DFT results

optB88-vdW//r²SCAN+rVV10 predicts that the reaction [C2H3O2]* + MoF6 → F* + [C2H3O2]MoF5 at a full inhibitor layer of acetic acid (bound by AcOH + NH2* → C2H3O2* + NH3; 4.3 per nm²) on amorphous Si3N4 with 4.3 NH2 and 4.3 NH per nm² (1.16 nm² cell) (remark: not checked against measurements; from a constrained structure, not a true saddle; its edge-sharing tetrahedra may be unusually reactive; one patch of a glass that a learned potential made; the slab has a lower form) has an apparent activation energy relative to the separated reactants of 0.56 eV and a transition-state energy relative to the adsorbed state of 1.26 eV.

ωB97M-V//r²SCAN+rVV10 predicts that the reaction CoCp(CO)2 → Co(CO)2* + C5H5* (CoCp(CO)2 = dicarbonyl(cyclopentadienyl)cobalt) on amorphous Al2O3 with 7.2 OH per nm² (1.11 nm² cell) (remark: r2SCAN+rVV10 missed its lab check on barriers; a higher saddle may lie on the way; one patch of a glass that a learned potential made; other bonds change too; the saddle covers only part of the step; the slab has a lower form) has an apparent activation energy relative to the separated reactants of 1.18 eV.

optB88-vdW//r²SCAN+rVV10 gives the reaction O-[C5H13O2Si]* + Ru(EtCp)2 → O-Ru(EtCp)* + [C5H13O2Si]EtCp (Ru(EtCp)2 = bis(ethylcyclopentadienyl)ruthenium) at a full inhibitor layer of trimethoxy(propyl)silane (bound by Si(nPr)(OMe)3 + H* → SiC5H13O2* + CH4O; 2.8 per nm²) on a-SiO2 with a surface OH coverage of 4.1 per nm² (1.45 nm² cell) (remark: not checked against measurements; from a constrained structure, not a true saddle; one patch of a glass that a learned potential made; the slab has a lower form) an apparent activation energy relative to the separated reactants of 4.67 eV and a transition-state energy relative to the adsorbed state of 5.53 eV.

rev-vdW-DF2//r²SCAN+rVV10 predicts that the reaction [C4H4S]* + Ru(tmm)(CO)3 → [C4H4S]Ru(tmm)(CO)2* + CO (Ru(tmm)(CO)3 = tricarbonyl(trimethylenemethane)ruthenium) at a full inhibitor layer of thiophene (bound by thiophene → C4H4S*; 2.5 per nm²) on bare Ru(0001) surface (1.57 nm² cell) (remark: not checked against measurements; an unconfirmed saddle) has an apparent activation energy relative to the separated reactants of 0.06 eV and a transition-state energy relative to the adsorbed state of 0.76 eV.

r²SCAN+rVV10 predicts that the reaction [C4H10O3Si]H* + MoCl5 → [C4H10O3Si]MoCl4* + HCl at a full inhibitor layer of butyltrihydroxysilane (bound by Si(nBu)(OH)3 → SiC4H11O3* + ½ H2; 5.4 per nm²) on bare W(110) surface (1.48 nm² cell) (remark: not checked against measurements; from a constrained structure, not a true saddle) has an apparent activation energy relative to the separated reactants of 0.47 eV.

ωB97M-V//r²SCAN+rVV10 gives the reaction [C6H6N]* + HfI4 → I* + [C6H6N]HfI3 at a full inhibitor layer of aniline (bound by aniline + OH* → C6H6N* + H2O; 4.2 per nm²), less one molecule per cell, on a-HfO2 with a surface OH coverage of 6.7 per nm² (1.19 nm² cell) (remark: not checked against measurements; from a constrained structure, not a true saddle; one patch of a glass that a learned potential made; the constraint may raise the top) an apparent activation energy relative to the separated reactants of -0.28 eV and a transition-state energy relative to the adsorbed state of 0.63 eV.